Computed values

1. tetragonal LiCuGa$_{2}$Se$_{4}$ [I-42m], [100] axis strained uniaxially by +0.5%: DSH calculated band gap 2.13 eV
2. trigonal MgTlBiCl$_{6}$ [P312], -2.4% equibiaxial strain in (11-20): RS-DDH calculated band gap 5.43 eV
3. hexagonal Ta$_{4}$GaSiN$_{2}$ [P-6m2]: MS2 calculated band gap 0.00 eV
4. tetragonal GaTiO [P4/nmm]: HSE06 hybrid DFT calculated band gap 0.00 eV
5. ZnInPS [R3m], on the lattice of ZnGaPS: HSE06 hybrid DFT calculated band gap 1.90 eV
6. orthorhombic K$_{2}$Li$_{2}$TiSe$_{4}$ [C222], same cell size and shape as K$_{2}$Li$_{2}$TiTe$_{4}$: r²SCAN+D3(BJ)+SOC calculated band gap 2.27 eV
7. tetragonal BeCN$_{2}$ [I-4m2]: HSE06 hybrid DFT calculated band gap 5.02 eV
8. Cd3Mn3Se4Te2 [P3m1]: HSE06 hybrid DFT (remark: not the ground state) calculated band gap 0.76 eV
9. monoclinic CsGaSe$_{2}$ [C2/c]: B3PW91 calculated band gap 3.90 eV
10. monoclinic BeP [C2/m]: r2SCAN meta-GGA calculated band gap 0.37 eV
11. tetragonal HfNb$_{2}$N [P4/nmm], +1% equibiaxial strain in (001): GGA-PBEsol calculated band gap 0.00 eV
12. Mo2NiRh [Pmm2]: GGA-PBEsol calculated band gap 0.00 eV
13. CaZn [P4/mmm], on the lattice of EuZn: HISS calculated band gap 0.00 eV
14. orthorhombic Y$_{5}$SbAs$_{4}$ [Immm]: HSE06 hybrid DFT calculated band gap 0.00 eV
15. Hf3TaN4 [Pmm2], +1.5% uniaxial strain along [100]: HSE06 hybrid DFT calculated band gap 0.00 eV
16. BaSrO2 [Pbcm], 2 + 2 superlattice: HSEsol calculated band gap 3.96 eV
17. monoclinic KLi$_{5}$F$_{6}$ [C2/m]: PBEsol+D3(BJ) calculated band gap 7.65 eV
18. tetragonal CaMgS$_{2}$ [P4/mmm]: GGA-PBEsol calculated band gap 2.14 eV
19. beta-gallium(II) sulfide, uniaxial [0001] strain of +2.25%, laterally clamped: HSE06+D3(BJ) calculated band gap 2.59 eV; vs lab value: unstrained GaS (P63/mmc): band gap = 2.5 eV
20. ceria (cerium dioxide), +1% equibiaxial strain in (111): LDA (VWN) calculated band gap 1.89 eV; vs lab value: unstrained CeO2 (Fm-3m): band gap = 3.19 eV
21. orthorhombic RuGe$_{2}$ [Pnnm]: PBEsol+DMFT calculated band gap 0.00 eV
22. rhombohedral HgZn$_{4}$SSe$_{4}$ [R3m]: HSE06 hybrid DFT calculated band gap 1.19 eV
23. cubic Ba$_{2}$MnTeO$_{6}$ [Fm-3m], +1.5% equibiaxial strain in (001), other strain components zero: PBE0 (remark: not the ground state) calculated band gap 2.98 eV
24. Ba2SiO4 [I4/mmm]: GGA-PBEsol calculated band gap 2.94 eV
25. orthorhombic GaAlBP$_{3}$ [Imm2], same cell size and shape as GaAlBAs$_{3}$: HSE06 hybrid DFT calculated band gap 1.76 eV
26. Zr2CuHg [P4/mmm]: MN12-SX calculated band gap 0.00 eV
27. BaSrPb4Te6 [C2/m], -3.6% uniaxial strain along [010]: HISS+SOC (remark: doubtful: the step to a band edge, which was taken from another method's bands, may not hold here) calculated band gap 1.08 eV
28. orthorhombic Ba$_{2}$Sb$_{2}$O$_{7}$ [Imma]: TM calculated band gap 1.50 eV
29. tetragonal YSc$_{2}$InN$_{4}$ [P4mm]: PBE0 calculated band gap 2.18 eV
30. trigonal Cs$_{2}$CoS$_{2}$F [P-3m1], [0001] axis strained uniaxially by +0.75%: GGA-PBEsol calculated band gap 0.83 eV
31. monoclinic TiSiTa$_{2}$C$_{4}$ [P2/m], same cell size and shape as TiAlTa$_{2}$C$_{4}$: HSEsol calculated band gap 0.00 eV
32. orthorhombic gallium monoxide (GaO) [Immm], +4.5% equibiaxial strain in (001), other strain components zero: PBEsol+SOC calculated band gap 1.11 eV